Computed values

Calculations on monoclinic BaSrCaIn₂Sb₄ [Cm] (1:1 superlattice) with r²SCAN yield an average distance from Ba to its 7 nearest neighbors of 3.618 Å and an average distance from Sr to its 7 nearest neighbors of 3.559 Å.